PBEsol+D3(BJ) run on monoclinic Ag1 Li1 O4 Sb2 (Pm, monoclinic) (remark: doubtful: it includes the strain energy of another functional's geometry) finished: energy of mixing from LiSbO2 and AgSbO2 in the P21/m structure = -1.079 meV/atom